Computed values

| Formula | Symmetry | Theory | Result |
|---|---|---|---|
| TmPdGa2 | Cmcm | DFT-r2SCAN | resistivity–mean free path product along the worst axis 17.2 ×10⁻¹⁶ Ω m² |
| Au3ZnSb2 | I4/mmm | DFT-r2SCAN | Au 5d partial density of states at the Fermi level per eV per Au atom 0.11; Zn 3d partial density of states at the Fermi level per eV per Zn atom 0.004; Sb 5s partial density of states at the Fermi level per eV per Sb atom 0.031; Sb 5p partial density of states at the Fermi level per eV per Sb atom 0.71 |
| SrInI3 | Cmcm | r²SCAN with spin–orbit coupling | spin splitting of the valence band 0.00 meV; valence-band spin-splitting coefficient α 0.00 eV Å; conduction-band spin splitting Δc 0.00 meV; CB spin-splitting coefficient α 0.00 eV Å |
| Au2ZrTe3 | C2/m, #12 | r²SCAN+rVV10 | theoretical minimum vertical band gap in the presence of SOC 0.36 eV |
| Sr3H5At | Cmcm, #63 | r²SCAN shifted to the HSE06 gap | refractive index for 589 nm light polarised parallel to the a-axis 2.12; refractive index along the b axis at 589 nm 2.14; nc(589 nm) 2.15 |
| CaHg(CO3)2 | R-3, #148 | DFT-r2SCAN | E(VB) − E(VB−1) 0.32 eV |
| Cs2Li2NiF6 | C2/m, #12 | DFT-HSE06 | theoretical smallest direct gap 5.96 eV |
| Cs3CaNp3S8 | R-3m, #166 | r²SCAN+rVV10 | volume per atom 31.0 Å3/atom |
| Y3CuSi2 | Pnma | DFT-r2SCAN | plasma frequency ωp 1.37 eV; rms Fermi velocity ⟨v_F²⟩^(1/2) 1.66 ×10⁵ m/s; ρλ 46.9 ×10⁻¹⁶ Ω m²; minimum plasma frequency 1.16 eV; maximum Drude plasma frequency 1.52 eV; figure of merit ρλ along the optimal transport axis 36.4 ×10⁻¹⁶ Ω m² |
| CsPuCl6 | P-31c | r²SCAN+rVV10 | n-type DOS effective mass 27 m₀; conduction band effective density of states Nc at 300 K 3.6e+21 cm⁻³; E(next same-spin CB) − E(lowest CB) 0.00 eV; mh* 13 m₀; density-of-states mass md* for holes 14 m₀; effective density of states for holes at T = 300 K 1.3e+21 cm⁻³ |
| KTP-type RbSc(AsO4)F | - | r²SCAN shifted to the HSE06 gap | refractive index for 589 nm light polarised parallel to the a-axis 1.65; refractive index along the b axis at 589 nm 1.66; nc(589 nm) 1.64 |
| Sr3Pt2Ge2 | Immm, #71 | DFT-r2SCAN | n(Pt 5d) per atom summed over filled states 9.3; EF-referenced center of mass of the occupied Pt 5d partial DOS -3.15 eV; n(Ge 4s) per atom summed over filled states 1.6; EF-referenced center of mass of the occupied Ge 4s partial DOS -8.61 eV; n(Ge 4p) per atom summed over filled states 3.3; EF-referenced center of mass of the occupied Ge 4p partial DOS -2.94 eV |